{"compound": "trigonal RbScCdF6", "space_group": "P312", "method": "r2SCAN", "average electron effective mass [mₑ]": 0.69}
{"compound": "monoclinic MgY2F8", "space_group": "C2/m", "system": "+3% uniaxial strain along [010]", "method": "AM05", "computed band gap [eV]": 7.35}
{"compound": "orthorhombic La2InGe", "space_group": "Amm2", "method": "r2SCAN", "formation energy from the elements [eV atom⁻¹]": -0.79}
{"compound": "HfCo5", "space_group": "Cmmm", "method": "PBEsol", "formation energy from the elements [eV atom⁻¹]": -0.13}